DFT results

compound & space group & case & method & remark & maximum zone-center phonon frequency (no LO-TO splitting) [1/cm] \\
\hline
lithium silver tantalum oxide LiAgTa2O6 & R3, No. 146 & - & SevenNet-l3i5 (machine-learned potential) & without LO-TO splitting & 886 \\
sodium silver bromide NaAg4Br5 & C2/m, No. 12 & - & GFN1-xTB (tight binding) & without LO-TO splitting & 164 \\
Ga2AlNP2 & P3m1 & - & DFT (PBEsol) & without LO-TO splitting & 580 \\
copper beryllium arsenide CuBe4As3 & P-6m2, No. 187 & - & PET-OMat-S (machine-learned potential) & without LO-TO splitting & 440 \\
barium titanium tin oxide Ba2TiSnO6 & Fm-3m, No. 225 & - & DFT (PBE) & without LO-TO splitting & 708 \\
In2GaAl2Sb5 & R3m & - & PET-MAD-S 1.6 (machine-learned potential) & without LO-TO splitting & 317 \\
PtS & P42/mmc & +2% biaxial strain in the (001) plane & DFT (PBEsol) & without LO-TO splitting & 471 \\
Li3LaBi2 intermetallic & P-3m1, No. 164 & +2% biaxial strain in the (0001) plane & RPBE & without LO-TO splitting & 311 \\